Computed values

| Formula | Symmetry | Case | Method | Result |
|---|---|---|---|---|
| ordered AlSb0.125As0.875 | F-43m, cubic | point defect Br_Sb, ordered alloy | DFT-r2SCAN | minimum Br–Al interatomic distance in charge state 0 2.62 Å; distance of the Br atom from the lattice site, charge 0 0.11 Å |
| AlSb | - | point defect Br_Sb | DFT-HSE06 | minimum Br–Al interatomic distance in charge state +2 2.73 Å; distance of the Br atom from the lattice site, charge +2 0.21 Å; minimum Br–Al interatomic distance in charge state 0 2.53 Å; distance of the Br atom from the lattice site, charge 0 1.01 Å |
| GaAl3P4 | P-43m | Br on P's site, an ordered alloy | DFT-HSE06 | minimum Br–Al interatomic distance in charge state +1 2.58 Å; distance of the Br atom from the lattice site, charge +1 0.07 Å; minimum Br–Al interatomic distance in charge state 0 2.57 Å; distance of the Br atom from the lattice site, charge 0 0.05 Å |